compound  case  functional  remark  result
inward hopping of N at the Sc termination of ScSi(010)  axes c < a < b, the most weakly bound atom of an adsorbed layer of 10.3 N atoms/nm² (6 per cell), with the others left on the surface, from its most stable site up to 2.15 Å deep to that 2.15 to 4.3 Å deep  rev-vdW-DF2 + harmonic transition-state theory  not checked against measurements  log10 of the rate constant in s⁻¹ (200 °C) -1.4; log10 of the rate constant in s⁻¹ (300 °C) 1.1; log10 of the rate constant in s⁻¹ (400 °C) 2.9
inward diffusion of H at the Pd(111) surface  the most weakly bound atom of an adsorbed layer of 10.1 H atoms/nm² (6 per cell), with the others left on the surface, from its most stable site up to 2.15 Å deep to that 2.15 to 4.3 Å deep, no tunneling  r²SCAN+rVV10 + harmonic transition-state theory on rescaled rev-vdW-DF2 geometries and vibrations  not checked against measurements  log10 of the rate constant in s⁻¹ (200 °C) 9.8; log10 of the rate constant in s⁻¹ (300 °C) 10.3; log10 of the rate constant in s⁻¹ (400 °C) 10.6
inward O diffusion at stepped Ir(211)  adsorbed oxygen at 15.1 atoms per nm² (11 per cell), only the most loosely bound atom below the surface, moving from its most favorable site at most 2.15 Å deep to the most favorable one between 2.15 and 4.3 Å deep  BEEF-vdW + harmonic transition-state theory on rescaled rev-vdW-DF2 geometries and vibrations  not checked against measurements  log10 of the rate constant in s⁻¹ (200 °C) -25.9; log10 of the rate constant in s⁻¹ (300 °C) -19.1; log10 of the rate constant in s⁻¹ (400 °C) -14.2
inward C diffusion at stepped Ru(10-15)  starting at the energetically preferred surface site and ending at the preferred site in the first 2.15 Å below the surface, 1.0 C atoms/nm²  r²SCAN+rVV10 + harmonic transition-state theory on rescaled rev-vdW-DF2 geometries and vibrations  the same calculation in rev-vdW-DF2 missed its lab check; a lower route may have been missed  log10 of the rate constant in s⁻¹ (200 °C) 2.6; log10 of the rate constant in s⁻¹ (300 °C) 4.4; log10 of the rate constant in s⁻¹ (400 °C) 5.6
inward migration of N at the (111) surface of ferromagnetic Ni  most weakly bound N adatom at a coverage of 4.2 atoms/nm² (2 per cell), the rest remaining adsorbed, from its most stable surface site to its most stable subsurface site within 2.15 Å of the surface  RPBE + harmonic transition-state theory on rescaled rev-vdW-DF2 geometries and vibrations  not checked against measurements; the saddle leads to a state with another adatom moved  log10 of the rate constant in s⁻¹ (200 °C) 0.6; log10 of the rate constant in s⁻¹ (300 °C) 2.8; log10 of the rate constant in s⁻¹ (400 °C) 4.4
gas-phase reaction RhO2 → Rh + O2  -  transition-state theory on CCSD(T)//PBE0-D3(BJ) with Lindemann falloff  the same calculation in ωB97M-V missed its lab check on main-group rates; the saddle lies below the separated products; a large T1 diagnostic; the program warned about an electronic state; spin-orbit coupling is treated only roughly; a ground state's spin is unsure  log10 of the rate constant in s⁻¹ (300 °C, in 100 Pa of N2) -26.5
As₂Se₃ glass  reaction Se-Se + H2 → Se-H + H-Se of one molecule with one Se-Se bond, at one typical 2.36 Å bond, attacked Se bonded to 1 Se and 1 As, leaving Se bonded to 1 Se and 1 As at 97° to the bond  transition-state theory on r²SCAN+rVV10  not checked against measurements; a learned potential made the glass; other bonds change too; may be several orders of magnitude too high; no tunnelling or back reaction  log10 of the rate constant in s⁻¹ (once the molecule is beside the bond, 25 °C) -3.6; log10 of the rate per bond in s⁻¹ (in equilibrium with the gas at 1 bar, 25 °C) -19.4
N diffusion toward the bulk at the W(110) surface  adsorbed nitrogen at 10.5 atoms per nm² (6 per cell), only the most loosely bound atom below the surface, moving from its most favorable site at most 2.15 Å deep to the most favorable one between 2.15 and 4.3 Å deep  RPBE + harmonic transition-state theory on rescaled rev-vdW-DF2 geometries and vibrations  not checked against measurements  log10 of the rate constant in s⁻¹ (200 °C) -8.2; log10 of the rate constant in s⁻¹ (300 °C) -4.5; log10 of the rate constant in s⁻¹ (400 °C) -1.9
B migration toward the Al/Rh-terminated (110) face of RhAl from just beneath it  1.3 B atoms/nm², from the lowest-energy site at a depth of 2.15–4.3 Å to the lowest-energy site within 2.15 Å below the surface  RPBE + harmonic transition-state theory on rescaled rev-vdW-DF2 geometries and vibrations  not checked against measurements  log10 of the rate constant in s⁻¹ (200 °C) 7.4; log10 of the rate constant in s⁻¹ (300 °C) 8.4; log10 of the rate constant in s⁻¹ (400 °C) 9.1
outward hopping of atomic H at the Mo(111) facet  H loading 15.5 atoms/nm² (8 per cell), one atom—the most weakly bound—moving from its preferred site 2.15–4.3 Å deep to its preferred site ≤ 2.15 Å deep, rest of the layer on the surface, without tunneling  r²SCAN+rVV10 + harmonic transition-state theory on rescaled rev-vdW-DF2 geometries and vibrations  not checked against measurements; the saddle leads to a state with another adatom moved  log10 of the rate constant in s⁻¹ (200 °C) 10.6; log10 of the rate constant in s⁻¹ (300 °C) 11.1; log10 of the rate constant in s⁻¹ (400 °C) 11.4
O diffusion toward the bulk at the Rh(111) surface  adsorbed oxygen at 14.2 atoms per nm² (8 per cell), only the most loosely bound atom below the surface, moving from its most favorable site at most 2.15 Å deep to the most favorable one between 2.15 and 4.3 Å deep  RPBE + harmonic transition-state theory on rescaled rev-vdW-DF2 geometries and vibrations  not checked against measurements  log10 of the rate constant in s⁻¹ (200 °C) -2.6; log10 of the rate constant in s⁻¹ (300 °C) 0.2; log10 of the rate constant in s⁻¹ (400 °C) 2.1